Calculated properties

tetragonal Ca2FNiO3 in P4/nmm by DFT (PBEsol) => C13 89.64 GPa, C33 199.4 GPa, C44 30.39 GPa, largest on-site spin moment 0.652 Bohr magnetons, ν_VRH 0.339, v_L (polycrystal) 6.775 km s⁻¹